crystal & functional & remark & thermodynamic threshold energy at 0 K [eV] \\
\hline
process ScBr(g) + e⁻ → Sc⁺(g) + Br(g) + 2e⁻ & CCSD(T)//ωB97X-D3(BJ) & not checked against measurements; includes a large, rough spin-orbit shift; a ground state's spin is unsure & 10.25 \\